| Formula | Space group | Case | Method | E_surf [J/m^2] |
|---|---|---|---|---|
| O'3-NaNiO2 | C2/m | (10-1) surface | GGA-PBEsol | 0.37 |
| Ba1 Fe1 Ho2 S5(112) surface | I4/mcm, #140 | - | r²SCAN | 0.55 |
| N3 Y4(101) surface | C2/m, #12 | - | r²SCAN | 1.07 |
| As2 Cu2 Li1(111) surface | C2/m, #12 | - | r²SCAN | 0.53 |